Simulation summary

Formula & System & Theory & Remark & Result \\
\hline
bare TiN(100) & inhibitor layer of (dimethylamino)dimethyl(octyl)silane (bound by SiMe2(nOct)(NMe2) → SiC12H28N* + ½ H2), 1.78 nm² cell & rev-vdW-DF2//r2SCAN+rVV10 & r2SCAN+rVV10 missed its lab check on layers' densities and losses; this layer may not form & stepwise reaction energy per added molecule for a coverage increase from 0 to 0.6 molecules/nm² -0.84 eV \\
a-HfO$_{2}$ slab with 6.7 surface OH per nm² & inhibitor layer of (3-aminopropyl)triethoxysilane (bound by APTES + H* → SiC7H18NO2* + C2H6O), A = 1.19 nm² per cell & ωB97M-V//r2SCAN+rVV10 & r2SCAN+rVV10 missed its lab check on layers' densities and losses; one patch of a glass that a learned potential made & stepwise reaction energy per added molecule for a coverage increase from 0 to 0.8 molecules/nm² -1.96 eV \\